First-principles data

r²SCAN + T-matrix and Boltzmann transport run on 3C-SiC in F-43m, cubic, manganese-for-carbon substitution, +2 charge state with 3 unpaired spins, manganese displaced to an interstitial-like position next to its vacated site, excluding scattering by free carriers (remark: this method missed its lab check on dopants that give free carriers; the defect's scattering is probably a little low; leaves out scattering by the defect's spin or reorientation; may not be converged in the phonon mesh) finished: kL (300 K, defect conc. 1e17 cm⁻³) = 502 W/m·K, phononic thermal conductivity at room temperature with 1 × 10¹⁸ defects per cubic centimeter = 478 W/m·K, phonon thermal conductivity at room temperature and a defect density of 1 × 10¹⁹ cm⁻³ = 360 W/m·K, phonon thermal conductivity at room temperature and a defect density of 1 × 10²⁰ cm⁻³ = 177 W/m·K
PBEsol (partly with r²SCAN force constants) + T-matrix and Boltzmann transport run on wurtzite AlN in P63mc, V on Al's site, charge +2, no free-carrier scattering, 1e20 defects/cm³, averaged over directions (remark: the same calculation in r2SCAN missed its lab check on dopants that give free carriers) finished: lattice thermal conductivity at room temperature with defect scattering from the mass difference only = 225 W/m·K